Simulation summary

DFT-r2SCAN run on Th5Pb4 (P6_3/mcm, #193) finished: atomic volume = 30.9 Å³ per atom
DFT-HSE06 run on Zn2GeS4 (I-4, #82) finished: atomic volume = 21.0 Å³ per atom
DFT-r2SCAN run on α-Y2TiO5 finished: atomic volume = 13.4 Å³ per atom
DFT-r2SCAN run on Ag8V7MoF48 (P-1, #2) finished: atomic volume = 14.1 Å³ per atom